chalcopyrite AlAgS₂ by GAM -> single-crystal elastic constant C44 30.95 GPa, Poisson's ratio (Voigt–Reuss–Hill average) 0.318, longitudinal acoustic velocity (polycrystalline average) 4.804 km/s, polycrystalline transverse sound velocity 2.481 km/s, elastic Debye temperature θD 293.4 K